Simulation summary

compound & symmetry & case & functional & result \\
\hline
Na2HF & P4/mmm & (110)-oriented surface, 7.0 Å thin film & DFT (PBEsol) & electron affinity 0.70 eV \\
thortveitite-type Cd2As2O7 & C2/m & (110) surface, 5.5 Å film & HSE06@PBE & electron affinity 5.04 eV \\
Zr3Ga2 & P4/mbm & (100)-oriented surface, 7.4 Å thin film & DFT (PBE) & density of states within about 0.2 eV of the Fermi energy 1.472 states/eV per atom \\
BiSb5Se3Te6 & P1 & neutral Te-on-Sb antisite (site 2 of 5), 30-atom cell, from the pure elements & PET-OMat-S+D3(BJ) (machine-learned potential) & E_f 0.80 eV \\